First-principles data

Si substituting for Sn in In7Sn2 [P-31m] (1 in 6) was studied in HSE06, where its density of states N(E) averaged over approximately EF ± 0.4 eV equals 0.423 states/eV per atom.
Within LDA, A15 AlV3 is found to have a density of states N(E) averaged over approximately EF ± 0.4 eV of 1.518 states/eV per atom.
Within SCAN+rVV10, the neutral oxygen interstitial in triclinic CuI3 [P-1] (32-atom simulation cell) is found to have a density of states N(E) averaged over approximately EF ± 0.4 eV of 0.491 states/eV per atom.
A neutral iron vacancy (next to 3 Fe, 8 Ni and 1 Si) in monoclinic Fe5Ni6Si [C2/m] (24-atom simulation cell) was studied in HSEsol, where its density of states N(E) averaged over approximately EF ± 0.4 eV equals 0.363 states/eV per atom, its spin polarisation near the Fermi level equals -36.89 %, its total magnetization of the cell equals 33.99 μB and its maximum spin magnetic moment on a single atom equals 3.367 μB.
A neutral aluminum vacancy (site 3 of 3) in tetragonal Al4La2MgZn3 [P-4m2] (30-atom simulation cell) was studied in PBEsol+D3(BJ), where its density of states N(E) averaged over approximately EF ± 0.4 eV equals 0.444 states/eV per atom.
Within LDA, cubic GaRhV6 [Pm-3] is found to have a density of states N(E) averaged over approximately EF ± 0.4 eV of 1.148 states/eV per atom.
Phosphorus on the carbon site in orthorhombic CGe3Si3Sn [Pmm2] (1/4 substitution) was studied in SOGGA, where its density of states N(E) averaged over approximately EF ± 0.4 eV equals 0.151 states/eV per atom.
Within r2SCAN+SOC, Hf substituting for Pd in A15 V3Pd [Pm-3n] (1 in 8) is found to have a density of states N(E) averaged over approximately EF ± 0.4 eV of 1.170 states/eV per atom.
Within HSE12s, Mg substituting for Al (site 3 of 3) in Ga5Al3N6P2 [Cm] (1 in 6) is found to have a density of states N(E) averaged over approximately EF ± 0.4 eV of 0.048 states/eV per atom.
Within HSE06, monoclinic AlSn5Zr10 [C2/m] (dopants on nearby sites) is found to have a density of states N(E) averaged over approximately EF ± 0.4 eV of 0.435 states/eV per atom.
Within r2SCAN, Na substituting for Au in A15 V3Au [Pm-3n] (1 in 8) is found to have a density of states N(E) averaged over approximately EF ± 0.4 eV of 1.317 states/eV per atom.
Cadmium on the copper site in L12 CuPd3 (1/8 substitution) was studied in r2SCAN, where its density of states N(E) averaged over approximately EF ± 0.4 eV equals 0.865 states/eV per atom.
Within SOGGA, Ni3Cu3Sn2 [Pmmm] is found to have a density of states N(E) averaged over approximately EF ± 0.4 eV of 0.523 states/eV per atom.
tetragonal Al4Ca2IrPt3 [P-4m2] was studied in rev-vdW-DF2, where its density of states N(E) averaged over approximately EF ± 0.4 eV equals 0.419 states/eV per atom.
A neutral Ti vacancy in Ti4GeSi [P4/mcc] (24-atom cell) was studied in N12, where its density of states N(E) averaged over approximately EF ± 0.4 eV equals 0.968 states/eV per atom.
monoclinic C5Hf2Zr3 [C2/m] was studied in v2-sregTM, where its density of states N(E) averaged over approximately EF ± 0.4 eV equals 0.147 states/eV per atom.